Simulation summary

Crystal & Space group & Method & Result \\
\hline
CuZn₂AlS₄ & No. 121 & PBEsol & atomic volume 18.7 Å3/atom \\
ZrTi₂N₃ & No. 164 & r2SCAN & density of states N(E) averaged over approximately EF ± 0.2 eV 0.353 states/eV per atom \\